Simulation summary

RPBE on r²SCAN geometries gives Sn diffusing by the vacancy mechanism in ruthenium monosilicide (space group Pm-3m) (substitutional on the Si site, paired with V_Si) (remark: the same calculation in r2SCAN missed its lab check) an activation energy for diffusion with a frozen-in vacancy concentration of 1.99 eV.